Calculated properties

a Ge dangling bond (backed by three Ge) near the interface of GeO2 on Ge(111), 0.8 Å into the Ge from interface 2, Fermi level at the VBM of Ge, against H2 molecules by r2SCAN meta-GGA (remark: one site in one model; not checked against measurements) => formation energy of the charge state +1 defect from the hydrogen-passivated site 1.18 eV, formation energy of the charge state 0 defect from the hydrogen-passivated site 0.79 eV, formation energy of the charge state -1 defect from the hydrogen-passivated site 0.76 eV
threefold-coordinated In atom (two As neighbors, one O neighbor, one dangling bond) near the Al2O3/In-terminated InAs(001) interface, 0.5 Å into the InAs from interface 2, the lower cation-terminated (001) face of InAs against Al2O3, Fermi level at the VBM of InAs, against H2 molecules by HSE06 hybrid DFT (remark: one site in one model; a charge may be bound only by the small cell; not checked against measurements) => formation energy of the charge state -1 defect from the hydrogen-passivated site 1.50 eV